Computed values

formula, case, method, remark, ⁷¹Ga C_Q [MHz]
amorphous InGaZnO4 (a-InGaZnO4), "Ga atom (bonded to 5 O; 3.08 Å from the defect) at interstitial H (charge +1; as a hydroxyl; nearest metals Ga at 2.5 Å, In at 2.7 Å, In at 2.8 Å, Ga at 3.1 Å and In at 3.1 Å)", LAK on r2SCAN geometries, "such values missed their lab check; a learned potential made the glass; the sign means little, as η is near 1", -11.6